When PdPb₂ in contact with Ge (111) is calculated with r2SCAN with HSE06 band edges (remark: this method failed its lab check), the φ_Bn is 0.67 eV and the φ_Bp is -0.02 eV.
We ran r2SCAN+rVV10 with HSE06 band edges on a Sb (0001)/rutile-type GeO₂ (101) stack and found that its φ_Bn is 0.41 eV.
When monolayer TiS₃/RuAl (110) is calculated with r2SCAN+rVV10 with HSE06 band edges (remark: the sheet didn't stay whole; this method failed a lab check: a barrier's change between two contacts, against spectra), the φ_Bn is 0.034 eV and the φ_Bp is 1.081 eV.
We ran r2SCAN+rVV10 with HSE06 band edges on monolayer WSSe (S side down) on Ru(0001) (remark: this method failed a lab check: a barrier's change between two contacts, against spectra) and found that its φ_Bn is 0.675 eV and its φ_Bp is 1.255 eV.
When cubic ZrOS (110) contacted by body-centered cubic Ta (110) is calculated with r2SCAN+rVV10 with HSE06 band edges (remark: this method failed a lab check: a barrier's change between two metals on one substrate), the φ_Bn is 0.62 eV and the φ_Bp is 2.86 eV.
We ran r2SCAN+rVV10 with HSE06 band edges on tetragonal InGaSb₂ (100) [zincblende (110)] contacted by orthorhombic Zr₂Se (010) (remark: this method failed a lab check: a barrier's change between two metals on one substrate) and found that its φ_Bn is 0.06 eV and its φ_Bp is 0.05 eV.
When Cmcm VB(001) on P4/nmm AgLaOS(102) is calculated with r2SCAN+rVV10 with HSE06 band edges (remark: this method failed a lab check: a barrier's change between two metals on one substrate), the φ_Bn is 0.32 eV and the φ_Bp is 2.07 eV.
When Pm-3m Ni3Si(111) on R-3 CaSnO3(0001) is calculated with r2SCAN+rVV10 with HSE06 band edges (remark: this method failed a lab check: a barrier's change between two metals on one substrate), the φ_Bn is 2.96 eV and the φ_Bp is 1.84 eV.